| compound | symmetry | theory | remark | electron effective mass m* [m₀] |
|---|---|---|---|---|
| Ba₂RuInO₆ | Fm3̄m | HSEsol | not the ground state | 1.44 |
| Tl₂Pb₂S₃ | C2/m | LDA (VWN) | doubtful: the gap is so narrow that the bands may be inverted | 0.18 |
| ordered Sc₀.₅Ga₀.₂₅Al₀.₂₅N | P3m1 | GGA-PBEsol | - | 0.29 |
| HfTi₂C₃ | P3m1 | WC | - | 0.52 |
| LaGaSe₂ | P2₁ | r²SCAN | - | 0.43 |
| Ta₄Rh₄Ga₂BiSb | I4̄ | GGA-PBEsol | doubtful | 0.28 |
| CsBa₂O₆At | R3̄ | optB86b-vdW | - | 0.71 |
| Li₂PbGeS₃Se | Cm | GGA-PBEsol | - | 0.36 |
| Ca₂BN₂Cl | R3̄m | DFT-LDA | - | 0.44 |
| CsGaSe₂ | C2/c | r²SCAN | doubtful | 0.69 |
| Ag2ThBr6 | P-31m | rVV10 | - | 0.32 |
| zinc silicon nitride | P3m1 | r²SCAN | - | 0.26 |